Stillinger-Weber (force field) gives a (10-10)-oriented surface of trigonal Cd3Zn3TeS2Se3 (P31m) (slab thickness = 12.6 Å) a surface energy of 0.86 J/m2. DFT (PBE) gives a (100)-oriented surface of tetragonal Al3As2Sb (I-4m2) (slab thickness = 6.3 Å) a surface energy of 0.66 J/m2.